First-principles data

| Crystal | System | Method | Remark | Result |
|---|---|---|---|---|
| reaction Rh(Me-amd)(CO)2* + H* → Rh(CO)2* + HMe-amd* on Rh(111) | HMe-amd: N,N'-dimethylacetamidine, Me-amd: N,N'-dimethylacetamidinate | RPBE//rev-vdW-DF2 | this method puts whole depositions too far uphill | reaction energy relative to isolated adsorbed species, without coadsorbate interactions 0.04 eV |
| dissociation of adsorbed BHCl into adsorbed BCl and H on Mo(110) | - | optB88-vdW//rev-vdW-DF2 | not checked against measurements | reaction energy relative to isolated adsorbed species, without coadsorbate interactions -0.13 eV |
| dissociation of adsorbed SiBrI2 into adsorbed SiI2 and adsorbed Br on the Si-terminated (021) surface of C49-TiSi2 (indexed with a < c < b) | - | r2SCAN+rVV10//rev-vdW-DF2 | not checked against measurements; the surface itself rearranges; an adsorbate has partly split | reaction energy relative to isolated adsorbed species, without coadsorbate interactions -0.58 eV |
| reaction cyclo[CH(SiH2)CHCHCHCH]* → cyclo[CH(SiH)CHCHCHCH]* + H* on Ni/Si-terminated NiSi(010) (axes b < a < c) | - | RPBE//rev-vdW-DF2 | not checked against measurements | reaction energy relative to isolated adsorbed species, without coadsorbate interactions -0.28 eV |
| surface decomposition of SiH2Br2* to SiHBr2* + H* on the Si termination of NbSi2(10-12) | - | rev-vdW-DF2 | not checked against measurements | reaction energy relative to isolated adsorbed species, without coadsorbate interactions -0.41 eV |
| OH-terminated amorphous SiO2 (4.1 OH nm⁻²) | reaction O-[C4H12NSi]* + HfCp2Me2 → O-Hf(C5H5)2Me* + [C4H12NSi]Me (HfCp2Me2 = bis(cyclopentadienyl)dimethylhafnium) at a full inhibitor layer of bis(dimethylamino)dimethylsilane (bound by SiMe2(NMe2)2 + H* → SiC4H12N* + C2H7N; 2.1 per nm²), 1.45 nm² surface unit cell | rev-vdW-DF2//r2SCAN+rVV10 | not checked against measurements; one patch of a glass that a learned potential made; the slab has a lower form | ΔE, separated reactants → adsorbed products -0.89 eV; reaction energy from the separated reactants to the separated products -0.33 eV |
| W(110) (clean surface) | reaction Mo(CO)6 → Mo(CO)5* + CO* at a full inhibitor layer of butanal (bound by butanal → C4H7O* + ½ H2; 4.0 per nm²), less one molecule per cell,, 1.48 nm² surface unit cell | optB88-vdW//r2SCAN+rVV10 | not checked against measurements | ΔE, separated reactants → adsorbed products -2.59 eV |
| Cl loss from adsorbed MoO(NH)Cl3 to give MoO(NH)Cl2* and Cl* on β-Mo2N(001) with Mo/N termination | - | optB88-vdW//rev-vdW-DF2 | this method puts whole depositions too far uphill | reaction energy relative to isolated adsorbed species, without coadsorbate interactions -0.93 eV |
| splitting of adsorbed SiBr2 into adsorbed SiBr and one bromine adatom on the silicon-terminated (210) face of TiSi (axis lengths b < c < a) | - | r2SCAN+rVV10//rev-vdW-DF2 | not checked against measurements | reaction energy relative to isolated adsorbed species, without coadsorbate interactions 0.05 eV |
| splitting of SiH3CH3* into CH3* and SiH3* on the NiSi2(111) surface with silicon as the outermost layer | - | rev-vdW-DF2 | not checked against measurements | reaction energy relative to isolated adsorbed species, without coadsorbate interactions -0.86 eV |
| decomposition of surface-bound SiI2OH to SiIOH* and I* on Ru/Si-terminated CsCl-type RuSi (110) | - | rev-vdW-DF2 | not checked against measurements | reaction energy relative to isolated adsorbed species, without coadsorbate interactions 0.05 eV |
| dissociation of adsorbed CHCHCHCHCO into adsorbed CCHCHCHCO and H on Co(0001) | - | rev-vdW-DF2 | not checked against measurements | reaction energy relative to isolated adsorbed species, without coadsorbate interactions -0.11 eV |
| amorphous InGaZnO4 with a surface OH concentration of 6.9 per nm² | reaction O-H* + O-MoF5* → (O)2MoF4* + HF (later ligand exchange; following O-H* + MoF6 → O-MoF5* + HF; the grafted Mo is bonded to one O and one OH of the surface), surface cell area 1.16 nm² | r2SCAN+rVV10 | not checked against measurements; one patch of a glass that a learned potential made | reaction energy to the separated products 1.07 eV; reaction energy to separated products at the most favorable site found 0.76 eV; reaction energy ΔE before by-product desorption, products adsorbed 0.64 eV; desorption energy E_des (gaseous product) 0.43 eV |
| Ru(0001) (clean surface) | reaction HfCp(NMe2)3 → C11H22HfN3* + H* (by C-H scission; HfCp(NMe2)3 = (cyclopentadienyl)tris(dimethylamido)hafnium) at a full inhibitor layer of benzaldehyde (bound by benzaldehyde → C7H5O* + ½ H2; 2.5 per nm²), 1.57 nm² surface unit cell | optB88-vdW//r2SCAN+rVV10 | not checked against measurements; a product has no bond to the surface, and might desorb | ΔE, separated reactants → adsorbed products -0.26 eV |
| Cu2O(100) with 5.6 bridging OH per nm² (a model of copper's native oxide) | reaction HfCl4 → HfCl3* + Cl* at a full inhibitor layer of aniline (bound by aniline + OH* → C6H6N* + H2O; 4.2 per nm²), less one molecule per cell,, 1.43 nm² cell | HSE06-D3(BJ)//r2SCAN+rVV10 | not checked against measurements | ΔE, separated reactants → adsorbed products -2.05 eV |
| OH-terminated amorphous Al2O3 (7.2 OH nm⁻²) | reaction O-H* + Ru(EtCp)2 → O-Ru(EtCp)* + EtCpH (Ru(EtCp)2 = bis(ethylcyclopentadienyl)ruthenium) at a full inhibitor layer of acetylacetone (enol) (bound by Hacac + OH* → C5H7O2* + H2O; 3.6 per nm²), less one molecule per cell,, 1.11 nm² surface unit cell | ωB97M-V//r2SCAN+rVV10 | not checked against measurements; one patch of a glass that a learned potential made; the slab has a lower form | ΔE, separated reactants → adsorbed products 1.90 eV |
| Si0.5Ge0.5(100)(2×1) with one Cl per dimer atom | etch step (*Ge)(*Si)SiCl2 + H(g) → (*Ge)SiHCl2 + *Si• (H• breaking the Si-Si back bond; once the site has reacted with 1 Cl2), surface unit cell of 1.22 nm² | RPBE//r2SCAN+rVV10 | not checked against measurements; includes the strain of a crowded layer; one random arrangement of the alloy; other bonds change too | reaction energy relative to the separated reactants -2.93 eV |
| the reaction AlH(hfac)* → AlH* + hfac* on Al-terminated θ-CuAl2(001) | hfac: hexafluoroacetylacetonate | r2SCAN+rVV10//rev-vdW-DF2 | this method puts whole depositions too far uphill; the surface itself rearranges | reaction energy relative to isolated adsorbed species, without coadsorbate interactions 0.20 eV |
| OH-terminated amorphous TiO2 (4.1 OH nm⁻²) | reaction MoCl5 → MoCl4* + Cl* at a full inhibitor layer of butanethiol (bound by BuSH + OH* → C4H9S* + H2O; 2.7 per nm²), less one molecule per cell,, 1.46 nm² surface unit cell | rev-vdW-DF2//r2SCAN+rVV10 | not checked against measurements; one patch of a glass that a learned potential made | ΔE, separated reactants → adsorbed products -1.27 eV |
| Ge(100)-(2×1), with one H on each dimer atom | reaction Ge-H* + SnCl4 → Ge-SnCl3* + HCl, 1.28 nm² cell | HSE06-D3(BJ)//r2SCAN+rVV10 | not checked against measurements | reaction energy from the separated reactants to the separated products -0.85 eV |
| Ir(111) with 1.0 Br/nm² on the terrace | etch step *IrBr2 + *Br → IrBr3(g) (the Ir is an adatom, and takes Br from the terrace), surface unit cell of 1.02 nm² | rev-vdW-DF2//r2SCAN+rVV10 | not checked against measurements | reaction energy to the most stable adsorbed product state found -0.02 eV |
| amorphous La2Si2O7 network | reaction La-O + HF → La-F + H-O of one molecule with one La-O bond, single representative site, r(La–O) = 2.46 Å, 6 O on the attacked La, 1 Si + 2 La on the leaving O, angles to the bond 120°/132° | r2SCAN on r2SCAN+rVV10 geometries | the same calculation in r2SCAN+rVV10 missed its lab check on reaction energies; a learned potential made the glass; other bonds change too; the search is unsure in glasses with a metal; the molecule falls apart with no barrier | reaction energy relative to the gas-phase molecule and the pristine glass (negative = exothermic) -0.40 eV |
| hydrogenated amorphous silicon carbide (a-SiC:H, 42 at.% H, Si40C44H60 cell) | reaction Si-CH3 + HF → Si-F + CH4 of one molecule with one Si-CH3 bond, minimum from a search over such bonds | r2SCAN on r2SCAN+rVV10 geometries | the same calculation in r2SCAN+rVV10 missed its lab check on reaction energies; the glass is a bond-switching model | E_products − E_reactants (free molecule and empty glass as reactants, byproduct removed to the gas phase) -2.02 eV |
| Al(CH3)I2(ads) → AlI2(ads) + CH3(ads) on mixed-terminated (Al/Sc) Al3Sc(111) | - | rev-vdW-DF2 | this method puts whole depositions too far uphill | reaction energy relative to isolated adsorbed species, without coadsorbate interactions 0.43 eV |